Simulation summary

Task: estimate the r2SCAN result for hexagonal YHfB4 (P6/mmm, No. 191).
Answer: mean Bader charge on yttrium atoms 1.51 e, mean Bader charge on hafnium atoms 1.79 e and mean Bader charge on boron atoms -0.82 e

Task: estimate the r2SCAN+rVV10 shifted to the HSE06 gap result for trigonal TlSnAsF6 (P3, No. 143).
Answer: direct absorption edge (α = 1 μm⁻¹) 4.39 eV, calculated offset of the absorption onset above the band gap 0.07 eV, direct absorption edge (α = 10 μm⁻¹) 5.44 eV, optical absorption coefficient for vertical transitions at a wavelength of 589 nm 0.00 per μm and theoretical maximum power conversion efficiency of a 0.5 μm thick solar cell from direct absorption 0.0 %

Task: estimate the r2SCAN result for monoclinic AgCrZrS4 (Cm, No. 8).
Answer: V/N 20.3 Å³/atom

Q: What does r2SCAN give for tetragonal La4Fe3Al16 (P4/mmm, No. 123)?
A: The La 5d projected DOS at the Fermi level (states/eV per La atom) is 0.32, the La 4f projected DOS at the Fermi level (states/eV per La atom) is 0.071, the Fe 3d projected DOS at the Fermi level (states/eV per Fe atom) is 0.74 and the Al 3p projected DOS at the Fermi level (states/eV per Al atom) is 0.16.

Q: What does r2SCAN give for tetragonal Zr2MnZn (P4/mmm, No. 123)?
A: The Zr 4d projected DOS at the Fermi level (states/eV per Zr atom) is 0.92, the Mn 3d projected DOS at the Fermi level (states/eV per Mn atom) is 0.61 and the Zn 3d projected DOS at the Fermi level (states/eV per Zn atom) is 0.016.

Q: What does r2SCAN give for rhombohedral Sr3Rh7Ga2 (R-3m, No. 166)?
A: The spectral width of the hyperbolic regime is 0.00 eV and the average interband ε₂ between 800 and 2500 nm is 57.

Task: estimate the r2SCAN result for hexagonal Y2Au2GeSi (P-6m2, No. 187).
Answer: mean Bader charge on yttrium atoms 1.82 e, mean Bader charge on gold atoms -1.40 e, mean Bader charge on germanium atoms -0.53 e and mean Bader charge on silicon atoms -0.32 e

Task: estimate the r2SCAN result for Ta2O5 (Cmcm).
Answer: hydrostatic pressure coefficient of the energy gap 15.8 meV/GPa, calculated volume deformation potential of the band gap aV -1.77 eV, calculated direct band gap deformation potential ∂Eg,dir/∂ln V -2.30 eV and bulk modulus B 112 GPa